Simulation summary

HSE06 predicts that VMgO3 [Cmcm] (+0.8% biaxial strain in the (100) plane) has a distance from vanadium to the furthest atom in its first coordination sphere of 1.636 Å and a perpendicular strain ε_⊥ along the (100) normal of -0.370 %.
r2SCAN gives Ti4TaV3Mn2 [Amm2] (+3% uniaxial strain along [100]) a distance from vanadium to the furthest atom in its first coordination sphere of 3.279 Å and a strain averaged over the two transverse directions of -0.981 %.